{"compound": "Pm-3m Cu3Au(100) on Pbca HfO2(010)", "method": "r²SCAN+rVV10 with HSE06 band edges", "remark": "this method failed a lab check: a barrier's change between two metals on one substrate", "barrier height Φ_Bn [eV]": 1.42, "barrier height Φ_Bp [eV]": 4.59}
{"compound": "Si(001) contacted by MoSi2, with segregated Pt", "method": "r²SCAN with HSE06 band edges", "remark": "this method failed its lab check", "barrier height Φ_Bn [eV]": 0.57, "barrier height Φ_Bp [eV]": 0.55}
{"compound": "monolayer WSSe (S side down) on Cu(100)", "method": "r²SCAN+rVV10 with HSE06 band edges", "remark": "this method failed a lab check: a barrier's change between two contacts, against spectra", "barrier height Φ_Bn [eV]": 0.497, "barrier height Φ_Bp [eV]": 1.433}
{"compound": "diamond(001) contacted by W", "method": "r²SCAN with HSE06 band edges", "remark": "this method failed its lab check", "barrier height Φ_Bn [eV]": 3.91, "barrier height Φ_Bp [eV]": 1.39}
{"compound": "LaPd5 on GaSb(110)", "method": "r²SCAN with HSE06 band edges", "remark": "this method failed its lab check", "barrier height Φ_Bn [eV]": 0.41, "barrier height Φ_Bp [eV]": 0.13}
{"compound": "monolayer antimonene/PdBi2", "method": "r²SCAN+rVV10 with HSE06 band edges", "remark": "this method failed a lab check: a barrier's change between two contacts, against spectra", "barrier height Φ_Bn [eV]": 0.557, "barrier height Φ_Bp [eV]": 0.912}
{"compound": "monoclinic CoGe(001) on a tetragonal AlInP2(001) [zincblende (100)] substrate", "method": "r²SCAN+rVV10 with HSE06 band edges", "remark": "this method failed a lab check: a barrier's change between two metals on one substrate", "barrier height Φ_Bn [eV]": 1.21, "barrier height Φ_Bp [eV]": 0.98}
{"compound": "c-BN(110) contacted by Hf4CuSi4", "method": "r²SCAN with HSE06 band edges", "remark": "this method failed its lab check", "barrier height Φ_Bn [eV]": 2.93, "barrier height Φ_Bp [eV]": 2.85}
{"compound": "monolayer InSe/Co(0001)", "method": "r²SCAN+rVV10 with HSE06 band edges", "remark": "this method failed a lab check: a barrier's change between two contacts, against spectra", "barrier height Φ_Bn [eV]": 0.289, "barrier height Φ_Bp [eV]": 2.123}
{"compound": "SiGe(001) contacted by CoAl", "method": "r²SCAN with HSE06 band edges", "remark": "this method failed its lab check", "barrier height Φ_Bn [eV]": 0.58, "barrier height Φ_Bp [eV]": 0.45}
{"compound": "AlGaAs2(001) contacted by YSb", "method": "r²SCAN with HSE06 band edges", "remark": "this method failed a lab check: a barrier's change between two contacts on one III–V crystal; this method failed a lab check: a barrier's change between two nitrides or other such compounds on Si or Ge", "barrier height Φ_Bn [eV]": 0.85, "barrier height Φ_Bp [eV]": 0.89}
{"compound": "amorphous Er0.5Ga0.5O0.91N0.39 on 4H-SiC", "method": "r²SCAN with hybrid band edges", "remark": "a learned potential made the glass; this method failed a lab check: barrier for electrons; 4f levels left out", "CBM of Er0.5Ga0.5O0.91N0.39 relative to 4H-SiC [eV]": -0.546}
{"compound": "c-BN(001) contacted by ZrIr2", "method": "r²SCAN with HSE06 band edges", "remark": "this method failed its lab check", "barrier height Φ_Bn [eV]": 3.38, "barrier height Φ_Bp [eV]": 2.40}
{"compound": "6H-SiC(000-1) contacted by SrVO3", "method": "r²SCAN with HSE06 band edges", "remark": "this method failed its lab check", "barrier height Φ_Bn [eV]": -0.15, "barrier height Φ_Bp [eV]": 3.06}
{"compound": "α-Ti3SiC2(0001) on a tetragonal CdAs2(100) substrate", "method": "r²SCAN+rVV10 with HSE06 band edges", "remark": "this method failed a lab check: a barrier's change between two metals on one substrate", "barrier height Φ_Bn [eV]": 0.09, "barrier height Φ_Bp [eV]": 0.82}
{"compound": "orthorhombic Nb3B4(001) on a tetragonal MgF2(110) substrate", "method": "r²SCAN+rVV10 with HSE06 band edges", "remark": "this method failed a lab check: a barrier's change between two metals on one substrate", "barrier height Φ_Bn [eV]": 2.62, "barrier height Φ_Bp [eV]": 7.01}